## wurtzite AlN [P6_3mc], C–Zr complex (CN–ZrAl), charge +1, spin 1/2, about C3v symmetry, nucleus: N with 4 Al at 1.89 to 1.90 Å, 2.94 Å from the atom with the most spin, mean of 3 alike
DD-PBE0 on HSE06 geometries results
remark: the sign means little, as η is near 1
e²Qq/h (¹⁴N): 0.18 MHz

## cubic BN [F-43m], Si–vacancy complex (SiB–VB), charge +1, spin 3/2, about Cs symmetry, nucleus: N with 2 B at 1.52 Å and 1 Si at 1.65 Å, 2.6 Å from the atom with the most spin
r²SCAN on HSE06 geometries results
e²Qq/h (¹⁴N): -0.71 MHz
atomic spin population (Voronoi partitioning): 0.307 electrons

## alpha-GaN, Al–Cd complex (AlGa–CdGa), charge 0, spin 1/2, about Cs symmetry, nucleus: N with 3 Ga at 1.94 to 1.95 Å and 1 Cd at 2.26 Å, with the most spin
r²SCAN on HSE06 geometries results
e²Qq/h (¹⁴N): 2.15 MHz
atomic spin population (Voronoi partitioning): 0.389 electrons